When amorphous C89H11 at 3.221 g/cm³ is calculated with r2SCAN+rVV10 (remark: a learned potential made the glass; the glass is under strong stress; this method failed its lab check; its conductivities tend to be low), the κAF(600 K) is 3.80 W/m·K.

When melt-quenched amorphous As18Sb24Se58 is calculated with r2SCAN+rVV10 (remark: a learned potential made the glass; this method failed its lab check; its conductivities tend to be low), the κAF(600 K) is 0.159 W/m·K.

We ran r2SCAN+rVV10 on melt-quenched amorphous Si–H (91 at.% Si and 9 at.% H, 2.364 g/cc) (remark: a learned potential made the glass; this method failed its lab check; its conductivities tend to be low) and found that its κAF(600 K) is 0.771 W/m·K.

When melt-quenched amorphous Al0.73Si0.16Zr0.11O1.635 is calculated with r2SCAN+rVV10 (remark: a learned potential made the glass; this method failed its lab check; its conductivities tend to be low), the κAF(100 K) is 0.474 W/m·K, the κAF(150 K) is 0.727 W/m·K, the κAF(200 K) is 0.921 W/m·K, the κAF(250 K) is 1.06 W/m·K, the κAF(400 K) is 1.31 W/m·K and the κAF(500 K) is 1.39 W/m·K.

We ran r2SCAN+rVV10 on melt-quenched amorphous As22Ge29Sb19Te30 (remark: a learned potential made the glass; this method failed its lab check; its conductivities tend to be low) and found that its κAF(600 K) is 0.163 W/m·K.

When melt-quenched amorphous Ta0.8Pb0.2O2.2 is calculated with r2SCAN+rVV10 (remark: a learned potential made the glass; this method failed its lab check; its conductivities tend to be low), the κAF(100 K) is 0.310 W/m·K, the κAF(150 K) is 0.412 W/m·K, the κAF(200 K) is 0.486 W/m·K, the κAF(250 K) is 0.540 W/m·K, the κAF(400 K) is 0.632 W/m·K and the κAF(500 K) is 0.662 W/m·K.

We ran r2SCAN+rVV10 on melt-quenched amorphous Si0.62Ba0.38O1.62 (remark: a learned potential made the glass; this method failed its lab check; its conductivities tend to be low) and found that its κAF(600 K) is 0.614 W/m·K.

When melt-quenched amorphous Ge16S27Se57 is calculated with r2SCAN+rVV10 (remark: a learned potential made the glass; this method failed its lab check; its conductivities tend to be low), the κAF(100 K) is 0.116 W/m·K, the κAF(150 K) is 0.123 W/m·K, the κAF(200 K) is 0.126 W/m·K, the κAF(250 K) is 0.127 W/m·K, the κAF(400 K) is 0.129 W/m·K and the κAF(500 K) is 0.129 W/m·K.

When melt-quenched amorphous Ge49Te51 is calculated with r2SCAN+rVV10 (remark: a learned potential made the glass; this method failed its lab check; its conductivities tend to be low), the κAF(600 K) is 0.178 W/m·K.

We ran r2SCAN+rVV10 on melt-quenched amorphous O0.6667Al0.1667P0.1667 (remark: a learned potential made the glass; this method failed its lab check; its conductivities tend to be low) and found that its κAF(600 K) is 0.983 W/m·K.

When melt-quenched amorphous Sn0.76Mg0.18Ga0.06O1.79 is calculated with r2SCAN+rVV10 (remark: a learned potential made the glass; this method failed its lab check; its conductivities tend to be low), the κAF(600 K) is 0.959 W/m·K.

We ran r2SCAN+rVV10 on melt-quenched amorphous Ga12Ge24Se64 (remark: a learned potential made the glass; this method failed its lab check; its conductivities tend to be low) and found that its κAF(600 K) is 0.179 W/m·K.

We ran r2SCAN+rVV10 on melt-quenched amorphous La0.57Ta0.37Ba0.06O1.84 (remark: a learned potential made the glass; this method failed its lab check; its conductivities tend to be low) and found that its κAF(600 K) is 0.765 W/m·K.

When melt-quenched amorphous As24S69Sb7 is calculated with r2SCAN+rVV10 (remark: a learned potential made the glass; this method failed its lab check; its conductivities tend to be low), the κAF(100 K) is 0.147 W/m·K, the κAF(150 K) is 0.160 W/m·K, the κAF(200 K) is 0.166 W/m·K, the κAF(250 K) is 0.170 W/m·K, the κAF(400 K) is 0.174 W/m·K and the κAF(500 K) is 0.175 W/m·K.

When melt-quenched amorphous Ge28Sb9Te63 is calculated with r2SCAN+rVV10 (remark: a learned potential made the glass; this method failed its lab check; its conductivities tend to be low), the κAF(600 K) is 0.144 W/m·K.

We ran r2SCAN+rVV10 on melt-quenched amorphous AlYSiHfOxNy (Al:Y:Si:Hf = 45:24:19:12, O:N = 81:19) (remark: a learned potential made the glass; this method failed its lab check; its conductivities tend to be low) and found that its κAF(600 K) is 1.08 W/m·K.

We ran r2SCAN+rVV10 on melt-quenched amorphous Ag20S56Si24 (remark: a learned potential made the glass; this method failed its lab check; its conductivities tend to be low) and found that its κAF(100 K) is 0.195 W/m·K, its κAF(150 K) is 0.229 W/m·K, its κAF(200 K) is 0.248 W/m·K, its κAF(250 K) is 0.260 W/m·K, its κAF(400 K) is 0.277 W/m·K and its κAF(500 K) is 0.282 W/m·K.

When melt-quenched amorphous Ta0.95Hf0.05O2.475 is calculated with r2SCAN+rVV10 (remark: a learned potential made the glass; this method failed its lab check; its conductivities tend to be low), the κAF(100 K) is 0.350 W/m·K, the κAF(150 K) is 0.472 W/m·K, the κAF(200 K) is 0.560 W/m·K, the κAF(250 K) is 0.626 W/m·K, the κAF(400 K) is 0.738 W/m·K and the κAF(500 K) is 0.776 W/m·K.

When melt-quenched amorphous As35S12Te53 is calculated with r2SCAN+rVV10 (remark: a learned potential made the glass; this method failed its lab check; its conductivities tend to be low), the κAF(100 K) is 0.123 W/m·K, the κAF(150 K) is 0.128 W/m·K, the κAF(200 K) is 0.130 W/m·K, the κAF(250 K) is 0.131 W/m·K, the κAF(400 K) is 0.132 W/m·K and the κAF(500 K) is 0.132 W/m·K.

We ran r2SCAN+rVV10 on melt-quenched amorphous Zn0.71Ge0.15W0.14O1.43 (remark: a learned potential made the glass; this method failed its lab check; its conductivities tend to be low) and found that its κAF(600 K) is 0.739 W/m·K.

We ran r2SCAN+rVV10 on melt-quenched amorphous Hf0.63Ta0.19Y0.12Si0.06O2.035 (remark: a learned potential made the glass; this method failed its lab check; its conductivities tend to be low) and found that its κAF(600 K) is 0.928 W/m·K.

When melt-quenched amorphous Zn0.46In0.35Ga0.19O1.27 is calculated with r2SCAN+rVV10 (remark: a learned potential made the glass; this method failed its lab check; its conductivities tend to be low), the κAF(100 K) is 0.453 W/m·K, the κAF(150 K) is 0.582 W/m·K, the κAF(200 K) is 0.669 W/m·K, the κAF(250 K) is 0.728 W/m·K, the κAF(400 K) is 0.817 W/m·K and the κAF(500 K) is 0.843 W/m·K.

We ran r2SCAN+rVV10 on melt-quenched amorphous Ge17S83 (remark: a learned potential made the glass; this method failed its lab check; its conductivities tend to be low) and found that its κAF(100 K) is 0.137 W/m·K, its κAF(150 K) is 0.149 W/m·K, its κAF(200 K) is 0.156 W/m·K, its κAF(250 K) is 0.159 W/m·K, its κAF(400 K) is 0.164 W/m·K and its κAF(500 K) is 0.165 W/m·K.

When melt-quenched amorphous B0.6N0.4 (2.518 g/cc) is calculated with r2SCAN+rVV10 (remark: a learned potential made the glass; this method failed its lab check; its conductivities tend to be low), the κAF(100 K) is 0.452 W/m·K, the κAF(150 K) is 0.814 W/m·K, the κAF(200 K) is 1.16 W/m·K, the κAF(250 K) is 1.47 W/m·K, the κAF(400 K) is 2.11 W/m·K and the κAF(500 K) is 2.36 W/m·K.

We ran r2SCAN+rVV10 on amorphous Ge31Se57S12 (remark: a learned potential made the glass; this method failed its lab check; its conductivities tend to be low) and found that its κAF(100 K) is 0.135 W/m·K, its κAF(150 K) is 0.145 W/m·K, its κAF(200 K) is 0.149 W/m·K, its κAF(250 K) is 0.152 W/m·K, its κAF(400 K) is 0.155 W/m·K and its κAF(500 K) is 0.155 W/m·K.

When melt-quenched amorphous C–H (61 at.% C and 39 at.% H, 1.629 g/cc) is calculated with r2SCAN+rVV10 (remark: a learned potential made the glass; this method failed its lab check; its conductivities tend to be low), the κAF(100 K) is 0.314 W/m·K, the κAF(150 K) is 0.481 W/m·K, the κAF(200 K) is 0.629 W/m·K, the κAF(250 K) is 0.756 W/m·K, the κAF(400 K) is 1.02 W/m·K and the κAF(500 K) is 1.14 W/m·K.

When melt-quenched amorphous Ge17Se55Te28 is calculated with r2SCAN+rVV10 (remark: a learned potential made the glass; this method failed its lab check; its conductivities tend to be low), the κAF(100 K) is 0.114 W/m·K, the κAF(150 K) is 0.119 W/m·K, the κAF(200 K) is 0.121 W/m·K, the κAF(250 K) is 0.122 W/m·K, the κAF(400 K) is 0.123 W/m·K and the κAF(500 K) is 0.124 W/m·K.

We ran r2SCAN+rVV10 on amorphous Ge16As9P7Se68 (remark: a learned potential made the glass; this method failed its lab check; its conductivities tend to be low) and found that its κAF(100 K) is 0.128 W/m·K, its κAF(150 K) is 0.136 W/m·K, its κAF(200 K) is 0.139 W/m·K, its κAF(250 K) is 0.141 W/m·K, its κAF(400 K) is 0.143 W/m·K and its κAF(500 K) is 0.144 W/m·K.

When melt-quenched amorphous SiYOxNy (Si:Y = 70:30, O:N = 69:31) is calculated with r2SCAN+rVV10 (remark: a learned potential made the glass; this method failed its lab check; its conductivities tend to be low), the κAF(600 K) is 1.01 W/m·K.

We ran r2SCAN+rVV10 on amorphous Si43N31H26 at 2.495 g/cm³ (remark: a learned potential made the glass; this method failed its lab check; its conductivities tend to be low) and found that its κAF(100 K) is 0.396 W/m·K, its κAF(150 K) is 0.580 W/m·K, its κAF(200 K) is 0.710 W/m·K, its κAF(250 K) is 0.804 W/m·K, its κAF(400 K) is 0.965 W/m·K and its κAF(500 K) is 1.02 W/m·K.

When melt-quenched amorphous Ge35Se15Sn15Te35 is calculated with r2SCAN+rVV10 (remark: a learned potential made the glass; this method failed its lab check; its conductivities tend to be low), the κAF(600 K) is 0.182 W/m·K.

When melt-quenched amorphous Hf0.66Si0.25Al0.09O1.955 is calculated with r2SCAN+rVV10 (remark: a learned potential made the glass; this method failed its lab check; its conductivities tend to be low), the κAF(100 K) is 0.352 W/m·K, the κAF(150 K) is 0.485 W/m·K, the κAF(200 K) is 0.588 W/m·K, the κAF(250 K) is 0.664 W/m·K, the κAF(400 K) is 0.795 W/m·K and the κAF(500 K) is 0.839 W/m·K.